Simulation summary

## amorphous Sb0.55Se0.32In0.13
r²SCAN+rVV10 results
remark: a learned potential made the glass; this method failed its lab check; its conductivities tend to be low
Allen-Feldman thermal conductivity at 300 K: 0.180 W/(m K)
thermal diffusivity at 300 K: 0.135 mm²/s

## amorphous Ca0.4Al0.37Si0.23O1.42
r²SCAN+rVV10 results
remark: a learned potential made the glass; this method failed its lab check; its conductivities tend to be low
Allen-Feldman thermal conductivity at 300 K: 0.943 W/(m K)
thermal diffusivity at 300 K: 0.432 mm²/s

## amorphous Ti0.62Nb0.24Lu0.14O2.05
r²SCAN+rVV10 results
remark: a learned potential made the glass; this method failed its lab check; its conductivities tend to be low
Allen-Feldman thermal conductivity at 300 K: 0.932 W/(m K)
thermal diffusivity at 300 K: 0.372 mm²/s

## amorphous Al0.61Mg0.31Si0.08O1.39
r²SCAN+rVV10 results
remark: a learned potential made the glass; this method failed its lab check; its conductivities tend to be low
Allen-Feldman thermal conductivity at 300 K: 1.43 W/(m K)
thermal diffusivity at 300 K: 0.581 mm²/s

## amorphous La0.45Te0.55O1.78
r²SCAN+rVV10 results
remark: a learned potential made the glass; this method failed its lab check; its conductivities tend to be low
Allen-Feldman thermal conductivity at 300 K: 0.497 W/(m K)
thermal diffusivity at 300 K: 0.254 mm²/s

## amorphous Si0.5K0.25P0.25O1.75
r²SCAN+rVV10 results
remark: a learned potential made the glass; this method failed its lab check; its conductivities tend to be low
Allen-Feldman thermal conductivity at 300 K: 0.541 W/(m K)
thermal diffusivity at 300 K: 0.321 mm²/s

## amorphous Zr0.58La0.42O1.79
r²SCAN+rVV10 results
remark: a learned potential made the glass; this method failed its lab check; its conductivities tend to be low
Allen-Feldman thermal conductivity at 300 K: 0.828 W/(m K)
thermal diffusivity at 300 K: 0.360 mm²/s

## amorphous silicon aluminum oxynitride (Al/(Si+Al) = 0.22, N/(N+O) = 0.55)
r²SCAN+rVV10 results
remark: a learned potential made the glass; this method failed its lab check; its conductivities tend to be low
Allen-Feldman thermal conductivity at 300 K: 1.22 W/(m K)
thermal diffusivity at 300 K: 0.590 mm²/s

## amorphous silicon yttrium magnesium oxynitride (Y/(Si+Y+Mg) = 0.14, Mg/(Si+Y+Mg) = 0.06, N/(N+O) = 0.5)
r²SCAN+rVV10 results
remark: a learned potential made the glass; this method failed its lab check; its conductivities tend to be low
Allen-Feldman thermal conductivity at 300 K: 0.997 W/(m K)
thermal diffusivity at 300 K: 0.491 mm²/s

## amorphous silicon aluminum oxynitride (Al/(Si+Al) = 0.33, N/(N+O) = 0.37)
r²SCAN+rVV10 results
remark: a learned potential made the glass; this method failed its lab check; its conductivities tend to be low
Allen-Feldman thermal conductivity at 300 K: 1.20 W/(m K)
thermal diffusivity at 300 K: 0.573 mm²/s

## amorphous Al0.66Mg0.22Zr0.12O1.45
r²SCAN+rVV10 results
remark: a learned potential made the glass; this method failed its lab check; its conductivities tend to be low
Allen-Feldman thermal conductivity at 300 K: 1.32 W/(m K)
thermal diffusivity at 300 K: 0.537 mm²/s

## amorphous Bi0.58W0.18Nb0.12Ta0.12O2.01
r²SCAN+rVV10 results
remark: a learned potential made the glass; this method failed its lab check; its conductivities tend to be low
Allen-Feldman thermal conductivity at 300 K: 0.504 W/(m K)
thermal diffusivity at 300 K: 0.249 mm²/s